Relaxed structures from a DFT study of an O vacancy in amorphous In-Ga oxide (In:Ga = 3:1)

They can include metastable forms and reference structures, such as a clean host or a free molecule. Learned potentials proposed many of the starting structures, and made any amorphous part.

A periodic cell (Ga18In54O107, charge +2), relaxed in r2SCAN:
179
Lattice="13.2457 0 0 0 13.2457 0 0 0 13.2457" pbc="T T T"
O 10.032 4.943 0.132
In 3.577 8.318 0.118
O 1.855 11.27 0.29
In 13.008 11.301 0.284
O 3.678 0.004 0.381
In 12.645 1.598 0.43
Ga 7.287 8.445 0.444
O 6.354 1.258 0.472
In 12.093 4.936 0.584
O 11.423 10.004 0.784
In 9.483 0.173 0.881
O 3.493 6.162 0.916
O 3.936 3.067 0.952
O 6.591 3.837 1.102
In 8.167 5.261 1.174
O 11.742 13.108 1.207
O 1.348 1.327 1.282
O 1.108 4.923 1.494
O 9.036 2.155 1.631
O 1.019 8.246 1.706
In 12.181 8.109 1.752
In 5.114 0.252 1.878
O 12.137 3.183 1.916
In 2.074 12.59 1.895
In 4.883 4.976 2.121
O 3.618 9.084 2.053
O 7.363 9.112 2.14
In 9.478 9.966 2.114
Ga 7.277 2.396 2.175
O 8.892 11.976 2.177
O 10.21 8.01 2.359
In 2.724 2.514 2.523
O 11.99 5.947 2.461
O 6.645 6.132 2.515
In 2.019 6.626 2.541
O 0.325 11.432 2.457
O 5.654 11.628 2.663
O 9.364 4.916 2.996
O 3.375 0.595 3.129
Ga 0.025 4.351 3.137
Ga 4.464 10.304 3.094
O 6.588 0.953 3.185
In 10.388 2.884 3.232
In 1.349 9.717 3.239
In 11.899 12.582 3.289
Ga 10.352 6.492 3.42
O 4.219 3.53 3.636
O 3.675 6.075 3.65
O 2.887 11.271 3.56
In 7.481 12.163 3.669
O 10.52 0.845 3.792
O 7.07 3.399 3.799
O 10.88 10.842 3.813
O 1.437 3.171 3.908
In 7.012 8.451 4.03
O 12.758 8.576 3.973
O 0.941 5.702 4.165
In 7.556 5.345 4.272
O 8.696 7.205 4.399
O 12.237 3.461 4.473
O 5.12 9.445 4.64
O 7.999 10.267 4.574
O 13.148 0.073 4.794
In 5.527 2.361 4.803
O 2.102 8.577 4.818
Ga 11.886 9.848 4.994
In 2.794 4.504 5.119
In 3.944 7.558 5.106
In 3.187 12.797 5.056
O 11.117 6.348 5.183
O 9.751 3.049 5.328
O 6.021 6.914 5.259
In 0.403 2.007 5.406
In 0.108 6.981 5.527
O 8.271 12.911 5.494
O 5.042 0.407 5.555
In 10.092 0.86 5.829
O 0.087 10.72 5.88
In 11.365 4.416 6.028
O 2.086 0.841 6.203
O 10.647 9.211 6.215
O 4.285 3.412 6.344
O 2.72 6.21 6.306
In 9.506 7.395 6.307
In 8.987 10.794 6.317
O 8.052 5.417 6.37
O 6.711 2.483 6.619
O 3.234 11.217 6.552
O 1.485 3.447 6.667
In 1.766 9.542 6.725
In 6.717 0.23 6.759
In 5.123 10.122 6.791
In 12.812 12.55 6.8
O 12.092 1.483 6.912
O 10.629 12.226 6.897
In 8.573 3.455 7.048
Ga 6.694 6.589 6.986
O 0.199 8.25 7.115
O 3.876 8.494 7.094
O 12.864 5.458 7.186
O 6.767 11.284 7.207
O 7.628 8.104 7.398
In 3.043 2.139 7.536
O 9.187 1.486 7.668
Ga 5.734 3.724 7.745
O 10.441 4.121 7.849
O 5.442 5.597 7.872
Ga 0.892 4.396 8.143
In 3.56 6.605 8.152
O 10.213 7.288 8.256
In 11.783 8.738 8.296
O 9.302 10.231 8.322
O 0.809 12.578 8.514
In 2.938 11.838 8.571
In 11.159 2.153 8.681
O 6.332 0.355 8.78
O 7.427 3.806 8.834
Ga 10.3 11.779 8.815
O 4.684 2.832 8.945
O 3.493 0.538 8.953
In 11.401 5.649 9.041
O 2.033 9.861 9.03
O 4.713 10.604 8.996
O 11.934 10.674 8.97
O 2.28 5.255 9.111
O 1.813 2.697 9.335
O 12.672 3.848 9.34
In 8.569 8.505 9.363
In 6.678 11.507 9.408
O 11.239 0.098 9.549
In 8.24 1.248 9.575
O 12.554 7.269 9.721
O 8.658 12.444 9.686
O 4.306 7.608 9.86
Ga 3.662 9.321 9.949
In 1.411 0.753 10.001
Ga 5.029 1.115 9.974
O 7.562 6.672 10.134
O 9.758 2.518 10.151
Ga 8.131 4.854 10.185
In 0.33 11.037 10.212
In 3.519 3.967 10.325
O 9.965 5.256 10.563
O 7.442 9.967 10.599
O 2.174 12.132 10.648
O 6.747 1.587 11.028
O 10.029 8.493 10.955
In 0.374 3.638 11.166
In 5.786 6.84 11.197
O 5.301 12.562 11.181
Ga 11.069 12.936 11.343
O 4.223 2.114 11.404
O 5.13 4.876 11.36
In 0.144 7.543 11.571
O 10.345 11.199 11.605
O 3.646 9.732 11.739
O 12.95 9.651 11.713
O 12.807 12.447 11.75
O 0.913 1.64 11.832
Ga 8.523 10.836 11.849
O 7.895 4.028 11.855
O 2.291 4.016 12.044
In 9.889 3.208 12.071
In 9.832 6.731 12.069
Ga 6.584 0.162 12.242
O 0.126 5.492 12.23
Ga 11.068 9.473 12.184
In 3.469 11.724 12.199
O 2.088 7.261 12.283
O 10.351 1.014 12.439
In 5.991 3.176 12.392
O 11.996 3.185 12.449
O 8.027 12.425 12.679
In 2.765 1.931 12.874
O 11.646 7.537 12.928
O 5.649 8.073 12.866
Ga 2.006 5.531 13.076
O 8.037 6.852 13.117
O 8.703 9.611 13.232

A periodic cell (Ga18In54O107, charge +2), relaxed in HSE06:
179
Lattice="13.2457 0 0 0 13.2457 0 0 0 13.2457" pbc="T T T"
O 8.631 9.632 0.003
O 10.034 4.878 0.14
In 3.605 8.294 0.102
O 1.812 11.304 0.271
In 12.983 11.328 0.32
O 3.676 13.227 0.386
O 6.325 1.243 0.469
In 12.655 1.645 0.517
Ga 7.277 8.409 0.466
In 12.108 5.004 0.555
O 11.428 9.953 0.688
In 9.458 0.181 0.885
O 3.487 6.14 0.915
O 3.886 3.076 0.996
O 6.59 3.804 1.067
In 8.164 5.215 1.171
O 11.739 13.138 1.221
O 1.353 1.324 1.29
O 1.052 4.992 1.469
O 9.023 2.129 1.677
In 12.191 8.087 1.754
O 1.013 8.271 1.766
In 5.117 0.227 1.879
O 12.12 3.223 1.932
In 2.077 12.584 1.884
O 3.668 9.099 1.997
In 4.861 4.95 2.117
In 9.459 9.956 2.078
Ga 7.257 2.386 2.178
O 7.377 9.066 2.167
O 8.898 11.968 2.174
O 10.247 8.05 2.401
O 11.967 5.94 2.499
O 6.627 6.066 2.492
In 2.019 6.631 2.528
O 0.32 11.449 2.465
In 2.717 2.487 2.56
O 5.665 11.625 2.68
O 9.35 4.925 3
O 3.374 0.575 3.119
Ga 13.24 4.394 3.142
Ga 4.463 10.301 3.084
O 6.58 0.942 3.179
In 10.384 2.893 3.246
In 1.319 9.737 3.276
In 11.896 12.603 3.307
Ga 10.337 6.502 3.431
O 2.885 11.273 3.546
O 3.663 6.086 3.639
O 4.203 3.53 3.658
In 7.494 12.174 3.671
O 10.534 0.863 3.822
O 7.043 3.402 3.788
O 10.905 10.853 3.789
O 1.422 3.202 3.897
O 12.76 8.589 4.013
In 7.029 8.49 4.075
In 7.547 5.351 4.249
O 0.938 5.731 4.166
O 8.692 7.21 4.414
O 12.236 3.478 4.49
O 5.117 9.456 4.637
O 7.998 10.296 4.599
O 13.145 0.094 4.804
In 5.525 2.381 4.819
O 2.133 8.623 4.82
Ga 11.873 9.868 5.003
In 3.193 12.804 5.048
In 2.792 4.513 5.116
In 3.945 7.563 5.095
O 11.101 6.353 5.203
O 9.755 3.055 5.336
O 6.026 6.95 5.254
In 0.403 2.026 5.403
O 5.036 0.429 5.548
In 0.059 6.984 5.513
O 8.259 12.924 5.506
In 10.082 0.87 5.842
O 0.073 10.731 5.905
In 11.358 4.422 6.035
O 2.104 0.869 6.171
O 10.631 9.233 6.215
O 8.028 5.392 6.332
O 2.769 6.208 6.293
In 9.515 7.42 6.317
In 8.989 10.809 6.329
O 4.288 3.417 6.354
O 3.219 11.235 6.55
O 6.712 2.487 6.629
O 1.489 3.452 6.662
In 1.764 9.543 6.716
In 6.693 0.233 6.753
In 5.086 10.138 6.778
In 12.811 12.572 6.794
O 12.093 1.488 6.915
O 10.629 12.234 6.903
In 8.572 3.465 7.046
Ga 6.706 6.579 6.964
O 0.208 8.245 7.097
O 3.873 8.501 7.087
O 12.862 5.452 7.186
O 6.728 11.286 7.19
O 7.671 8.059 7.412
In 3.047 2.146 7.524
O 9.198 1.512 7.673
Ga 5.739 3.729 7.755
O 10.442 4.134 7.851
O 5.455 5.604 7.865
Ga 0.898 4.397 8.142
In 3.577 6.602 8.137
O 10.246 7.308 8.261
In 11.834 8.716 8.31
O 9.27 10.245 8.325
O 0.8 12.586 8.513
In 2.93 11.834 8.568
In 11.158 2.159 8.671
O 6.332 0.35 8.771
O 7.443 3.847 8.825
Ga 10.294 11.778 8.817
O 3.489 0.531 8.941
O 4.689 2.822 8.944
In 11.412 5.639 9.047
O 2.035 9.87 9.017
O 4.706 10.613 8.991
O 11.91 10.641 9.006
O 2.314 5.237 9.084
O 1.827 2.688 9.32
O 12.686 3.834 9.341
In 8.601 8.502 9.375
In 6.692 11.501 9.369
O 11.228 0.099 9.551
In 8.251 1.248 9.571
O 8.645 12.459 9.649
O 12.568 7.242 9.724
O 4.291 7.616 9.848
Ga 3.66 9.334 9.944
In 1.449 0.751 9.984
Ga 5.03 1.099 9.971
O 9.775 2.511 10.149
Ga 8.155 4.877 10.186
O 7.577 6.693 10.157
In 0.322 11.042 10.21
In 3.525 3.951 10.319
O 9.981 5.287 10.573
O 7.451 9.976 10.571
O 2.162 12.118 10.636
O 6.762 1.577 11.015
O 10.056 8.473 11.019
In 5.771 6.831 11.147
In 0.393 3.581 11.164
O 5.273 12.579 11.175
O 5.142 4.87 11.325
Ga 11.051 12.963 11.342
O 4.251 2.114 11.411
In 0.134 7.492 11.584
O 10.279 11.235 11.569
O 12.934 9.591 11.65
O 3.66 9.734 11.74
O 0.963 1.605 11.817
O 7.919 4.021 11.831
O 12.755 12.384 11.756
Ga 8.466 10.841 11.868
O 2.32 3.991 12.039
In 9.92 3.2 12.059
In 9.879 6.716 12.127
Ga 11.082 9.596 12.071
Ga 6.555 0.166 12.235
O 0.178 5.426 12.162
In 3.443 11.719 12.195
In 6.03 3.18 12.344
O 2.069 7.264 12.322
O 10.299 1.008 12.439
O 12.024 3.155 12.469
O 7.992 12.429 12.686
O 5.667 8.016 12.844
In 2.792 1.931 12.883
O 11.744 7.271 13.037
Ga 2.008 5.51 13.062
O 8.114 6.852 13.19

A periodic cell (Ga18In54O107, charge +2), relaxed in r2SCAN:
179
Lattice="13.2457 0 0 0 13.2457 0 0 0 13.2457" pbc="T T T"
O 8.553 9.646 0.005
O 10.025 4.988 0.137
In 3.613 8.356 0.083
O 1.883 11.335 0.273
In 13.068 11.375 0.276
O 3.604 0.204 0.379
O 6.588 1.242 0.361
In 12.799 1.699 0.514
Ga 7.195 8.436 0.464
In 12.057 5.021 0.631
O 3.921 3.222 0.843
O 11.488 10.086 0.831
O 3.547 6.189 0.908
O 6.605 3.851 1.044
In 8.18 5.272 1.177
O 11.906 13.18 1.212
In 9.745 0.356 1.344
O 1.416 1.407 1.349
O 9.128 2.41 1.463
O 1.115 5.068 1.475
In 5.344 13.171 1.614
In 12.23 8.209 1.833
O 1.078 8.404 1.801
In 2.185 12.629 1.866
Ga 7.295 2.345 1.992
O 12.2 3.282 1.973
In 4.926 4.973 2.023
O 8.731 11.965 2.016
O 3.82 8.867 2.081
In 9.403 9.984 2.055
O 7.321 9.088 2.164
O 10.224 8.103 2.382
In 2.994 2.407 2.48
O 6.69 6.105 2.525
O 12.012 6.059 2.472
In 2.136 6.765 2.528
O 0.405 11.641 2.587
O 6.68 0.881 3.026
O 9.441 4.976 3.01
O 5.608 11.603 3.018
O 3.531 0.49 3.103
Ga 0.17 4.426 3.103
Ga 4.496 10.175 3.114
In 10.414 3.023 3.227
O 10.381 0.856 3.441
Ga 10.397 6.571 3.444
In 1.244 9.816 3.444
In 11.994 12.66 3.366
O 4.44 3.494 3.574
O 2.916 11.151 3.551
O 7.312 3.297 3.717
O 3.746 6.037 3.655
In 7.506 12.137 3.713
O 1.64 3.213 3.787
O 10.849 11.052 3.946
O 12.699 8.768 3.96
O 1.034 5.767 4.111
In 7.052 8.413 4.056
In 7.607 5.294 4.254
O 8.739 7.202 4.42
O 12.421 3.519 4.499
O 8.057 10.236 4.583
In 5.747 2.281 4.702
O 5.149 9.335 4.689
O 2.108 8.525 4.909
In 3.007 4.452 5.048
In 3.404 12.686 4.995
In 4.007 7.515 5.121
Ga 11.863 9.97 5.063
O 12.428 0.547 5.212
O 11.16 6.388 5.204
In 0.618 2.094 5.253
O 9.982 2.938 5.339
O 6.091 6.839 5.27
O 5.201 0.372 5.465
O 8.36 12.878 5.537
In 10.178 0.77 5.72
O 0.201 10.872 5.745
In 0.619 6.878 5.755
O 2.036 0.689 5.996
In 11.509 4.514 6.013
O 4.41 3.309 6.268
O 8.147 5.305 6.323
O 2.726 6.135 6.304
In 9.625 7.43 6.29
O 10.656 9.328 6.33
In 8.939 10.813 6.368
O 6.853 2.406 6.588
O 1.615 3.374 6.604
O 3.347 11.202 6.591
In 6.721 0.167 6.81
In 1.848 9.672 6.788
In 5.157 10.032 6.809
O 10.837 12.226 6.901
In 13.026 12.619 6.911
In 8.721 3.359 7.049
Ga 6.823 6.494 6.963
O 0.288 8.362 7.1
O 3.906 8.404 7.113
O 13.059 5.415 7.223
O 6.767 11.218 7.201
In 3.171 1.986 7.421
O 7.756 8.03 7.37
O 9.515 1.473 7.682
Ga 5.873 3.669 7.71
O 10.595 4.137 7.833
O 5.516 5.539 7.81
Ga 1.048 4.21 8.18
In 3.657 6.538 8.165
O 12.779 1.126 8.29
O 10.335 7.314 8.258
O 4.153 0.39 8.372
In 11.942 8.686 8.355
O 9.164 10.505 8.464
O 1.081 12.284 8.479
Ga 10.595 11.638 8.686
In 3.174 11.879 8.74
O 6.906 0.18 8.815
In 11.189 2.264 8.817
O 7.558 3.832 8.761
O 4.83 2.796 8.908
O 4.769 10.425 8.996
O 12.112 10.624 9.015
O 2.402 5.155 9.074
In 11.535 5.654 9.069
O 2.117 9.816 9.118
O 2.004 2.518 9.191
In 8.635 8.396 9.327
O 12.809 3.886 9.394
In 6.61 11.391 9.498
O 12.686 7.269 9.749
O 10.396 13.104 9.777
In 1.001 0.764 9.871
In 8.515 0.983 9.854
Ga 5.195 1.101 9.861
O 4.353 7.511 9.906
Ga 3.703 9.216 10.008
O 7.666 6.577 10.137
Ga 8.286 4.752 10.174
O 9.803 2.539 10.306
In 3.589 3.868 10.29
In 0.581 10.968 10.28
O 10.073 5.292 10.525
O 7.406 9.7 10.468
O 2.265 12.36 10.686
O 5.159 12.623 10.755
O 6.77 1.513 10.988
O 10.041 8.502 10.973
In 5.887 6.74 11.194
O 7.899 12.295 11.217
O 4.254 2.073 11.326
In 0.292 3.679 11.287
O 5.175 4.805 11.349
Ga 10.908 12.771 11.529
In 0.181 7.549 11.641
O 12.732 12.466 11.614
O 3.555 9.773 11.74
Ga 8.496 10.587 11.705
O 10.308 11.037 11.714
O 0.86 1.684 11.809
O 13.031 9.666 11.757
O 7.95 3.996 11.855
O 2.267 4.046 11.979
In 9.813 6.718 12.049
Ga 6.499 13.148 12.145
Ga 11.156 9.426 12.239
In 3.691 11.81 12.235
In 6.048 3.076 12.331
O 0.054 5.51 12.265
O 2.099 7.244 12.325
In 9.779 3.028 12.358
O 11.902 3.129 12.546
O 10.039 0.799 12.56
In 2.775 1.97 12.783
O 5.637 8.039 12.798
O 11.64 7.61 12.957
Ga 2.082 5.513 13.102
O 8.023 6.872 13.121
O 5.691 11.844 13.238

A periodic cell (Ga18In54O107, charge +2), relaxed in HSE06:
179
Lattice="13.2457 0 0 0 13.2457 0 0 0 13.2457" pbc="T T T"
O 10.012 4.981 0.096
In 3.508 8.334 0.114
O 1.847 11.352 0.335
In 13.047 11.426 0.287
O 3.564 0.229 0.394
O 6.557 1.208 0.358
Ga 7.064 8.37 0.456
In 12.806 1.728 0.585
In 12.019 5.039 0.693
O 11.496 10.119 0.768
O 3.859 3.268 0.893
O 3.45 6.195 0.944
O 6.589 3.805 0.994
In 8.145 5.232 1.111
O 11.937 13.205 1.262
In 9.792 0.343 1.37
O 1.41 1.452 1.419
O 9.124 2.374 1.459
O 1.057 4.974 1.506
In 5.326 13.163 1.614
O 1.074 8.292 1.677
In 12.183 8.3 1.786
In 9.175 9.93 1.903
In 2.165 12.675 1.895
Ga 7.285 2.318 1.955
In 4.875 4.954 1.994
O 12.149 3.316 2.054
O 3.679 9.015 2.073
O 8.818 11.95 2.083
O 7.188 9.005 2.169
O 11.91 6.234 2.376
O 10.188 8.252 2.438
In 3.04 2.387 2.527
O 6.638 6.024 2.457
In 2.01 6.66 2.556
O 0.432 11.681 2.642
O 9.406 5.01 2.937
O 6.698 0.863 3.006
O 5.688 11.591 2.973
O 3.568 0.479 3.107
Ga 4.544 10.209 3.114
In 10.321 3.037 3.215
Ga 0.232 4.274 3.162
In 1.446 9.75 3.208
Ga 10.342 6.623 3.388
In 12.047 12.692 3.44
O 10.431 0.876 3.455
O 4.515 3.464 3.592
O 3.679 5.992 3.649
O 2.969 11.187 3.575
O 7.365 3.265 3.679
O 12.795 9.016 3.749
In 7.527 12.179 3.732
O 1.724 3.198 3.861
O 0.886 5.764 4.102
In 7.078 8.481 4.134
In 7.583 5.29 4.176
O 8.705 7.204 4.411
O 10.926 11.265 4.397
O 12.505 3.45 4.588
O 8.116 10.274 4.557
In 5.832 2.247 4.709
O 5.16 9.357 4.689
O 2.124 8.49 4.832
In 3.452 12.697 5.025
In 3.135 4.394 5.079
O 11.084 6.344 5.148
In 4.016 7.521 5.059
Ga 12.092 9.993 5.083
O 6.07 6.853 5.222
O 12.482 0.567 5.29
O 10.003 2.97 5.311
O 5.289 0.328 5.44
In 0.684 2.089 5.354
O 8.432 12.892 5.528
In 10.235 0.814 5.719
In 0.769 6.749 5.853
O 0.283 10.887 5.925
O 2.138 0.729 6.015
In 11.526 4.526 5.983
In 9.378 10.877 6.1
O 8.062 5.212 6.226
O 4.472 3.26 6.283
O 2.8 6.093 6.279
In 9.662 7.446 6.257
O 10.865 9.229 6.268
O 6.891 2.369 6.601
O 3.341 11.211 6.609
O 1.685 3.38 6.666
In 1.882 9.655 6.724
In 6.791 0.109 6.812
In 5.121 10.041 6.845
Ga 6.821 6.444 6.891
In 8.735 3.363 7.026
O 10.875 12.301 7.001
In 13 12.63 7.001
O 0.371 8.301 7.071
O 3.89 8.396 7.066
O 13.081 5.367 7.236
O 7.798 7.931 7.315
O 6.644 11.261 7.28
In 3.207 1.999 7.471
O 9.565 1.51 7.654
Ga 5.906 3.647 7.718
O 10.616 4.152 7.806
O 5.521 5.526 7.783
Ga 1.068 4.182 8.241
In 3.692 6.54 8.15
O 10.368 7.321 8.221
O 9.245 10.396 8.226
In 12 8.67 8.283
O 4.097 0.395 8.441
O 12.79 1.167 8.365
O 1.062 12.336 8.546
O 7.585 3.869 8.737
Ga 10.554 11.569 8.712
O 6.897 0.225 8.819
In 11.19 2.3 8.808
In 3.131 11.873 8.754
O 4.844 2.804 8.927
O 4.691 10.422 9.044
O 12.096 10.584 9.028
O 2.442 5.163 9.062
In 11.522 5.662 9.057
O 2.073 9.827 9.125
O 2.009 2.537 9.235
In 8.644 8.418 9.234
O 12.811 3.919 9.447
In 6.52 11.427 9.483
O 12.669 7.264 9.735
O 10.315 13.023 9.797
In 1.017 0.785 9.923
In 8.507 0.96 9.879
Ga 5.191 1.107 9.875
O 4.315 7.536 9.883
Ga 3.627 9.224 10.046
O 7.633 6.61 10.147
Ga 8.258 4.802 10.164
O 9.838 2.473 10.325
In 3.583 3.876 10.306
O 7.415 9.737 10.329
In 0.559 10.971 10.275
O 10.046 5.325 10.497
O 2.241 12.348 10.724
O 5.134 12.639 10.772
O 6.77 1.503 10.999
O 9.942 8.546 10.975
In 5.827 6.747 11.141
O 7.851 12.271 11.219
In 0.26 3.68 11.342
O 5.179 4.804 11.329
O 4.258 2.103 11.356
Ga 10.867 12.751 11.539
In 0.159 7.532 11.625
Ga 8.461 10.542 11.634
O 12.687 12.444 11.63
O 13.037 9.643 11.709
O 10.255 11.023 11.739
O 7.964 3.986 11.825
O 3.507 9.765 11.786
O 0.86 1.693 11.858
O 2.243 4.054 11.983
In 9.785 6.742 12.024
Ga 11.182 9.44 12.167
Ga 6.468 13.123 12.152
In 9.791 3.021 12.344
In 6.072 3.072 12.286
O 0.03 5.511 12.329
O 2.078 7.211 12.271
In 3.647 11.809 12.263
O 10.042 0.783 12.592
O 11.902 3.123 12.618
In 2.777 2.006 12.81
O 5.529 7.947 12.803
O 11.592 7.648 12.892
Ga 2.018 5.51 13.111
O 8.028 6.884 13.143
O 8.319 9.674 13.214
O 5.614 11.844 13.242

A periodic cell (Ga18In54O107, charge +2), relaxed in r2SCAN:
179
Lattice="13.2457 0 0 0 13.2457 0 0 0 13.2457" pbc="T T T"
O 10.003 4.987 0.133
In 3.614 8.352 0.092
O 1.793 11.444 0.211
In 12.996 11.422 0.217
O 3.535 0.208 0.417
O 6.569 1.193 0.369
Ga 7.199 8.4 0.445
In 12.781 1.74 0.603
In 12.037 5.024 0.619
O 11.474 10.089 0.799
O 3.522 6.195 0.92
O 3.852 3.251 0.972
O 6.566 3.809 1.044
In 8.145 5.23 1.159
O 11.865 13.182 1.19
In 9.69 0.333 1.32
O 1.357 1.412 1.531
O 9.094 2.391 1.481
O 1.061 5.136 1.502
In 5.287 13.154 1.619
In 12.201 8.215 1.816
O 1.012 8.486 1.949
In 2.115 12.631 1.903
Ga 7.261 2.323 2.011
O 12.165 3.316 1.994
O 8.633 11.966 1.987
In 4.886 4.968 2.054
O 3.761 8.825 2.1
O 7.313 9.082 2.124
In 9.386 10.004 2.057
O 10.203 8.107 2.343
O 6.665 6.089 2.473
O 11.968 6.064 2.476
In 2.126 6.828 2.536
In 2.951 2.408 2.606
O 0.335 11.623 2.568
O 6.617 0.868 3.034
O 9.398 4.967 2.999
O 5.528 11.566 2.995
Ga 0.121 4.544 3.141
Ga 4.395 10.156 3.14
O 3.483 0.477 3.161
In 10.372 3.018 3.213
O 10.335 0.823 3.438
Ga 10.327 6.583 3.415
In 11.944 12.632 3.366
In 1.107 9.882 3.622
O 2.832 11.152 3.574
O 7.272 3.281 3.734
O 4.42 3.526 3.655
O 3.678 6.054 3.69
In 7.42 12.114 3.711
O 10.762 10.965 3.764
O 1.627 3.326 3.874
In 6.959 8.356 3.976
O 12.591 8.66 4.092
O 0.977 5.889 4.159
In 7.553 5.283 4.268
O 8.695 7.195 4.359
O 12.393 3.563 4.497
O 7.895 10.207 4.575
In 5.698 2.251 4.716
O 5.057 9.279 4.677
Ga 11.646 9.95 5.045
In 3.357 12.662 5.044
In 2.995 4.488 5.141
O 6.072 6.717 5.118
O 12.369 0.609 5.2
In 0.584 2.128 5.239
O 11.118 6.418 5.19
In 3.92 7.499 5.192
O 2.033 8.632 5.162
O 9.937 2.948 5.313
O 5.187 0.308 5.417
O 0.012 10.944 5.493
In 0.2 7.148 5.563
O 8.281 12.829 5.556
In 10.083 0.749 5.692
O 1.932 0.655 6.04
In 11.456 4.533 5.994
O 4.294 3.203 6.34
In 9.472 7.343 6.288
O 10.423 9.317 6.274
O 8.104 5.389 6.375
O 2.76 6.138 6.418
In 8.711 10.698 6.407
O 6.823 2.389 6.581
O 3.35 11.078 6.575
O 1.481 3.342 6.731
In 6.625 0.126 6.827
In 5.139 9.931 6.823
Ga 6.552 6.661 6.927
In 1.495 9.897 6.898
O 10.829 12.249 6.865
In 12.981 12.654 6.852
In 8.685 3.417 7.014
O 4.792 7.934 7.147
O 13.209 8.527 7.06
O 12.95 5.575 7.18
O 6.677 11.2 7.243
O 7.688 8.089 7.32
O 9.517 1.517 7.647
In 3.01 1.965 7.559
Ga 5.826 3.573 7.722
O 10.603 4.091 7.819
O 5.552 5.406 7.845
Ga 0.944 4.485 8.081
O 1.078 11.709 8.105
O 4.148 0.345 8.309
In 3.72 6.429 8.256
O 10.211 7.255 8.259
O 12.797 0.873 8.501
In 11.735 8.667 8.465
O 9.072 10.512 8.482
Ga 10.491 11.677 8.629
In 3.168 11.841 8.673
O 6.863 0.169 8.821
In 11.243 2.201 8.775
O 7.586 3.609 8.838
O 4.795 2.739 8.963
O 4.699 10.36 9.009
O 2.368 5.073 9.11
In 11.456 5.624 9.073
O 2.072 9.548 9.145
O 11.949 10.611 9.059
O 12.83 3.892 9.345
In 8.53 8.344 9.309
O 2.03 2.278 9.457
In 6.574 11.357 9.526
In 8.437 1.205 9.701
O 10.221 13.119 9.729
O 12.616 7.233 9.752
Ga 5.153 1.056 9.871
O 4.291 7.433 10.014
O 7.594 6.511 10.091
Ga 3.665 9.151 10.063
In 0.524 10.819 10.145
In 0.863 0.669 10.187
Ga 8.245 4.717 10.167
O 9.908 2.535 10.294
In 3.547 3.775 10.349
O 10.02 5.28 10.534
O 7.346 9.624 10.48
O 2.139 12.244 10.535
O 5.064 12.596 10.744
O 10.027 8.49 10.923
O 6.75 1.457 10.99
O 7.795 12.186 11.237
In 0.305 3.664 11.261
In 5.878 6.679 11.251
O 4.265 2.032 11.427
O 5.162 4.746 11.362
Ga 10.813 12.799 11.445
O 12.678 12.532 11.451
In 0.142 7.54 11.626
O 12.98 9.667 11.724
Ga 8.468 10.531 11.693
O 10.274 11.054 11.723
O 7.952 3.936 11.846
O 3.511 9.779 11.771
O 0.849 1.703 12.032
O 2.252 4.053 12.029
In 9.79 6.717 12.045
O 0.04 5.498 12.244
Ga 11.107 9.429 12.225
In 3.613 11.822 12.23
Ga 6.467 13.106 12.153
In 6.064 3.026 12.33
In 9.799 3.013 12.339
O 2.026 7.282 12.405
O 9.993 0.802 12.548
O 11.907 3.143 12.549
O 5.622 8.04 12.798
In 2.78 2.02 12.894
O 11.611 7.604 12.946
Ga 2.039 5.532 13.131
O 7.956 6.812 13.053
O 8.6 9.564 13.224
O 5.59 11.834 13.232
